First-principles data

With DFT-PBEsol, we obtain for tetragonal In1 La1 O1 Se2 (P4/nmm, No. 129) a formation energy from the elements of -1.84 eV/atom.
With WC, we obtain for orthorhombic Co1 P1 S1 (Pca2₁, No. 29) a formation energy from the elements of -0.72 eV/atom.